Calculated properties

| Compound | Space group | System | Theory | Remark | Result |
|---|---|---|---|---|---|
| PbGa$_{2}$Ni$_{2}$ | P$\bar{3}$m1, no. 164 | - | HSE06 hybrid DFT | without LO-TO splitting | highest optical phonon frequency at Γ 249 cm-1 |
| SnHfSe$_{3}$Te | P3m1, no. 156 | - | vdW-DF3-opt1 | - | formation energy from the elements -0.74 eV per atom |
| Ba2ZrTiO6 | Fm-3m | - | DFT (PBEsol) | - | cell volume per atom 13.5 Å³ per atom |
| CdAg$_{2}$SiSe$_{4}$ | I$\bar{4}$2m, no. 121 | ε_[001] = +1%, uniaxial | r2SCAN meta-GGA | - | calculated lowest direct bandgap 0.877 eV |
| Ti2CN | Pnnm | - | DFT-LDA | - | cell volume per atom 9.4 Å³ per atom |
| SnY$_{2}$CaO$_{6}$ | R3, no. 146 | +3% biaxial strain parallel to (10$\bar{1}$0) | HSE06 hybrid DFT | - | cell volume per atom 14.3 Å³ per atom |
| AlSeCl$_{7}$ | P1, no. 1 | at 2 GPa | r²SCAN+D3(BJ) | without LO-TO splitting | highest optical phonon frequency at Γ 546 cm-1 |
| CuHg$_{2}$SbS$_{4}$ | I$\bar{4}$2m, no. 121 | - | r²SCAN+SOC | - | direction-averaged hole mass m$_{h}$ (harmonic mean) 0.875 m0 |
| ordered Cd$_{0.75}$Zn$_{0.25}$Pt | I4/mmm, no. 139 | - | r2SCAN meta-GGA | without LO-TO splitting | highest optical phonon frequency at Γ 188 cm-1 |
| Cu$_{4}$IrRh | P4/mmm, no. 123 | - | r2SCAN meta-GGA | - | calculated bandgap 0.00 eV |
| TiWSe2Te2 | P3m1 | on the lattice of NbWSe2Te2 | DFT (PBEsol) | - | calculated bandgap 0.00 eV |
| ordered Mg$_{0.5}$Zn$_{0.5}$O | P$\bar{4}$m2, no. 115 | at 10 GPa | PBEsol on HSE06 bands+SOC | - | electron mobility (directional average, 300 K) 175.8 cm² V⁻¹ s⁻¹; in-plane (basal) electron mobility at 300 K 178.6 cm² V⁻¹ s⁻¹; μ$_{n}$ (∥ c, T = 300 K) 170.3 cm² V⁻¹ s⁻¹ |
| InTlSr$_{2}$Br$_{2}$Cl$_{4}$ | P1, no. 1 | - | GW (G0W0@PBE) | - | calculated bandgap 5.44 eV |
| AlRh$_{2}$Ta | P4/mmm, no. 123 | - | HSE06 hybrid DFT | - | density of electronic states g(E) within roughly 0.4 eV on either side of the Fermi level 0.416 states/eV per atom |
| Mg7S2Se3Te2 | R3m | +2% biaxial strain in the (0001) plane, other dimensions held | DFT (PBEsol) | without LO-TO splitting | highest optical phonon frequency at Γ 367 cm-1 |
| LuLaO$_{3}$ | Pnma, no. 62 | ε_[100] = +2%, uniaxial | r2SCAN meta-GGA | - | longest O bond length in the first coordination shell 2.545 angstrom; mean transverse normal strain -0.620 % |
| Co$_{3}$PtRu$_{2}$Ta$_{2}$ | C2/m, no. 12 | - | r2SCAN meta-GGA | - | cell volume per atom 13.4 Å³ per atom |
| HfNi$_{2}$Ge$_{2}$ | I4/mmm, no. 139 | - | MACE-MPA-0 (machine-learned potential) | - | G$_{VRH}$ 50.60 GPa; Young's modulus (Voigt–Reuss–Hill average) 137.3 GPa; single-crystal elastic constant C11 196.2 GPa; single-crystal elastic constant C12 123.7 GPa; single-crystal elastic constant C13 143.9 GPa; single-crystal elastic constant C33 237.8 GPa |
| Ga$_{2}$Zn$_{2}$Ca$_{2}$Sr | R$\bar{3}$m, no. 166 | - | HSE06 hybrid DFT | - | calculated bandgap 0.00 eV |
| HfZrMo4 | F-43m | - | r2SCAN meta-GGA | - | density ρ 9.998 g/cm³; mean NN distance 2.831 angstrom; unit cell dimension a 7.572 angstrom; average distance from the Mo site to its 6 nearest neighbors 2.677 angstrom |
| HfTi2Au | P4/mmm | - | DFT (PBEsol) | - | Debye temperature Θ$_{D}$ from the average sound velocity 280.6 K |
| Ag$_{2}$PdCa$_{3}$ | P4/mmm, no. 123 | - | HSE06 hybrid DFT | doubtful | density of electronic states g(E) within roughly 0.2 eV on either side of the Fermi level 0.443 states/eV per atom |
| Al$_{6}$P$_{5}$As | C222, no. 21 | - | WC | - | calculated bandgap 1.34 eV |
| Au$_{2}$MgGeO$_{4}$ | I$\bar{4}$, no. 82 | - | DFT (PBEsol) | - | lowest q = 0 optical phonon frequency ν$_{opt}$ (minus sign if imaginary) -126.4 cm-1 |